Simulation summary

| Compound | Space group | Case | Functional | Remark | Result |
|---|---|---|---|---|---|
| Ti₈C₃P₂N₃ | P-3m1, No. 164 | sulfur-on-phosphorus substitution (SP), S doping level: 16.7% | HSE06 hybrid DFT | - | N(E) within ~0.4 eV of EF 0.230 states/eV per atom |
| CaCuO2 | P4/mmm | Mg substituting for Cu, 12.5% Mg | rMS-RPBEl | - | N(E) within ~0.4 eV of EF 0.159 states/eV per atom |
| La₂OsRhSi₄ | Pm, No. 6 | - | DFT (PBEsol) | - | N(E) within ~0.4 eV of EF 0.403 states/eV per atom |
| Y₄AsSe₃ | I4/mmm, No. 139 | - | SOGGA11 | - | N(E) within ~0.4 eV of EF 0.419 states/eV per atom |
| Pt₂Pd₉Cu | P4/mmm, No. 123 | neutral copper-on-platinum antisite defect (CuPt), supercell of 48 atoms | r²SCAN+SOC | - | N(E) within ~0.4 eV of EF 1.363 states/eV per atom |
| FeNiGa6 | Pmn21 | - | r2SCAN meta-GGA | - | N(E) within ~0.4 eV of EF 0.318 states/eV per atom |
| HfZr2N | Immm | neutral N vacancy, 36-atom cell | HSE06 hybrid DFT | - | N(E) within ~0.4 eV of EF 0.454 states/eV per atom |
| SrCaAg₂ | Pmma, No. 51 | neutral strontium vacancy (VSr), supercell of 32 atoms | r2SCAN meta-GGA | - | N(E) within ~0.4 eV of EF 0.532 states/eV per atom |
| Nb₂PtGa₃ | P6₃/mmc, No. 194 | neutral niobium vacancy (VNb), supercell of 36 atoms | r2SCAN meta-GGA | - | N(E) within ~0.4 eV of EF 0.407 states/eV per atom |
| NbNiAl₂ | I-4m2, No. 119 | - | MS1 | - | N(E) within ~0.4 eV of EF 0.794 states/eV per atom |
| HfVS₂Se₂ | - | antimony-on-selenium substitution (Sb_Se) (next to 2 Hf and 1 V) in a sheet, 1 in every 12 substituted | r2SCAN meta-GGA | - | N(E) within ~0.4 eV of EF 0.294 states/eV per atom; spin polarisation near the Fermi level 94.23 %; cell spin magnetic moment 9 μB; maximum atom-resolved spin moment 1.667 μB |
| ZnMnAsO | P4mm, No. 99 | - | EV93 | doubtful | N(E) within ~0.4 eV of EF 0.350 states/eV per atom |